Simulation summary

compound; space group; method; calculated minimum direct band gap [eV]
triclinic TlHGeF₆; P1; DFT (LDA); 4.833